| Crystal | Symmetry | System | Method | Remark | Result |
|---|---|---|---|---|---|
| Ni2AgAl4 | I4mm | - | PET-OMat-S (machine-learned potential) | - | formation energy -0.29 eV/atom |
| Ba$_{3}$Mn$_{2}$O$_{7}$ | Imm2, orthorhombic | - | PBEsol | - | volume 13.4 Å³/atom |
| Sr$_{2}$NiPtO$_{6}$ | P$\bar{3}$m1, trigonal | - | PBEsol | - | volume 12.9 Å³/atom |
| ordered Cd$_{2}$Ge$_{0.5}$Si$_{0.5}$O$_{4}$ | P2/m, monoclinic | under biaxial strain of +0.8% in the (010) plane | LDA | - | electron effective mass 0.17 m_e |
| Nb$_{2}$MoO$_{8}$ | Cmm2, orthorhombic | cell parameters taken from V$_{2}$MoO$_{8}$ | PBEsol | - | onset of strong absorption (10 per μm) 2.794 eV; reflectance at 589 nm 21.85 %; refractive index at 589 nm 2.755; extinction coefficient at 589 nm 0.021; refractive index at 193 nm 1.513; extinction coefficient at 193 nm 1.615 |
| wurtzite-stannite Ag$_{2}$HgSnSe$_{4}$ | - | +1% [001] uniaxial strain | r2SCAN | - | longest distance from Hg to its first shell of neighbours 2.727 Å; mean transverse strain -0.360 % |
| FeZn | P4/mmm, tetragonal | - | PBEsol | - | calculated band gap 0.00 eV |
| Hg3SeTe2 | C2 | - | r2SCAN | - | formation energy -0.18 eV/atom |
| MnCo5P | P4/mmm | - | PBEsol+DMFT | - | largest lasting moment of a d shell in the paramagnet 1.295 μB; largest instantaneous moment of a d shell 2.402 μB; mass enhancement of the quasiparticles 1.954 |
| YAg$_{2}$Ga$_{2}$ | I4/mmm, tetragonal | P = 7.5 GPa | r2SCAN | - | density of states within about 0.2 eV of the Fermi level 0.463 states/eV per atom |
| Hf$_{3}$Fe$_{2}$Cu | P4/mmm, tetragonal | - | PBEsol+SOC | - | density of states within about 0.2 eV of the Fermi level 0.604 states/eV per atom |
| Ag7AuAl2Sb | Cm | - | rMS-RPBEl | - | density of states within about 0.4 eV of the Fermi level 0.290 states/eV per atom |
| ordered Hf$_{0.5}$Zr$_{0.5}$V$_{2}$ | Cm, monoclinic | cell parameters taken from ZrTaV$_{4}$ | PBEsol | - | density of states within about 0.4 eV of the Fermi level 1.675 states/eV per atom |
| Cs2PbF6 | Fm-3m | - | SevenNet-l3i5 (machine-learned potential) | without LO-TO splitting | highest zone-center phonon 451 cm-1 |
| Pb$_{3}$Mg$_{2}$Se$_{2}$Te$_{3}$ | Immm, orthorhombic | - | MACE-MPA-0 (machine-learned potential) | without LO-TO splitting | highest zone-center phonon 218 cm-1 |
| Ru$_{2}$Pt$_{2}$PdMn$_{2}$Ni | C2/m, monoclinic | cell parameters taken from Fe$_{2}$Pt$_{2}$PdMn$_{2}$Ni | PBEsol | - | magnetic moment 0.67 μB/atom |